| Formula | Space group | System | Method | Remark | Result |
|---|---|---|---|---|---|
| infinite-layer SrCuO2 | - | substitutional tellurium impurity at the copper site, 1/8 substitution | r2SCAN+SOC | doubtful: the average over energy may be far from the value at the Fermi level itself, and can even change the other way | density of electronic states g(E) within roughly 0.4 eV on either side of the Fermi level 0.148 states/eV per atom |
| kesterite Cu2ZnGeS4 | - | substitutional scandium impurity at the copper site (site 1 of 2), 1/8 substitution | DFT-LDA | doubtful | net spin magnetic moment per cell 0.372 Bohr magnetons; maximum local spin moment 0.092 Bohr magnetons |
| monoclinic Ga2AlAsTe3 | Cm | - | HSE06 hybrid DFT | - | ΔH_f -0.5 eV atom⁻¹ |
| orthorhombic Be2CdSe3 | Fdd2 | - | HSEsol | - | theoretical min. direct gap 3.265 eV |
| tetragonal Ti2MoCo | P4/mmm | substitutional manganese impurity at the cobalt site, 1/8 substitution | r2SCAN meta-GGA | - | cell parameter a 4.344 Å; c 3.081 Å; average nearest-neighbor distance at the 8-coordinate dopant site 2.721 Å; atomic volume change ΔΩ/Ω_0 0.905 % |
| orthorhombic Ba3LaRuZnO8 | Amm2 | - | r2SCAN meta-GGA | - | maximum local spin moment 1.994 Bohr magnetons |
| monoclinic NbVB2 | Pm | - | r2SCAN meta-GGA | - | mass density 6.689 g/cc; nearest-neighbor distance averaged over all atoms 2.072 Å; average bond length from Nb to its 7 closest atoms 2.374 Å; average bond length from V to its 7 closest atoms 2.339 Å |
| Cd3ZnTe4 | Pm | neutral Cd vacancy (site 1 of 3), 32-atom cell, from the pure elements | r2SCAN meta-GGA | - | energy of formation 2.8 eV |
| rhombohedral SrRhF6 | R-3m | neutral interstitial fluorine, supercell of 24 atoms | r2SCAN meta-GGA | - | largest host-atom relaxation distance 0.620 Å |
| orthorhombic AuAl | Pnma | substitutional zinc impurity at the aluminum site, with 6.25% zinc | r2SCAN meta-GGA | - | cell parameter a 6.236 Å; unit-cell parameter b 3.483 Å; c 6.327 Å; average nearest-neighbor distance at the 8-coordinate dopant site 2.737 Å; atomic volume change ΔΩ/Ω_0 -0.421 % |
| (11-20)-oriented rhombohedral PtNi2Si3 surface | R3m | 3.7 Å slab | r2SCAN meta-GGA | doubtful: the cells may differ in a second way, such as a distortion that only some of them made, so their differences needn't come from the stated change | vacuum work function 4.9 eV |
| rhombohedral ScFe3 | R-3m | neutral iron antisite on the scandium site (20-fold site), supercell of 36 atoms | DFT (PBEsol) | - | density of electronic states g(E) within roughly 0.4 eV on either side of the Fermi level 0.998 states/eV per atom; near-E_F spin polarization -3.83 %; net spin magnetic moment per cell 42.8 Bohr magnetons; maximum local spin moment 3.028 Bohr magnetons |